Computed values

Crystal & System & Theory & Remark & Harmonic wavenumber of the band's lowest mode [cm-1] & Harmonic wavenumber of the band's highest mode [cm-1] & Harmonic wavenumber (as seen by a field normal to the surface) [cm-1] & Harmonic wavenumber (as seen by a field parallel to the surface) [cm-1] \\
\hline
low-cristobalite SiO2(101) (single-silanol coverage: 4.9 nm⁻²) & band of the bend of OH bonded to Si (the lower in wavenumber of 2 such; 2 modes per cell) at the reacting site before the step Al-O-H* + HfCl4 → Al-O-HfCl3* + HCl (earlier: AlMe3 monomer binds at O-H and loses Me as CH4, then H2O replaces the grafted group's Me with OH, releasing CH4 (twice)), simulation cell of 1.6 nm² & r2SCAN+rVV10 & such values missed their lab check in r2SCAN+rVV10; less sure, as it couples to atoms that were held & 841 & 875 & 863 & 846 \\